Computed values

Task: estimate the r2SCAN result for orthorhombic SnPr2S5 (#55).
Answer: nearest neighbours (Sn–S) 2.56 Å and nearest neighbours (Pr–S) 2.82 Å

Q: What does r2SCAN give for rhombohedral aluminium nitride (AlN) (#160) (at 300 K)?
A: The cubic forces at classical thermal displacements percent of harmonic is 12, the four phonon percent of heat carrying phonons scattering is 2 and the tunnelling percent of conductivity is 0.00.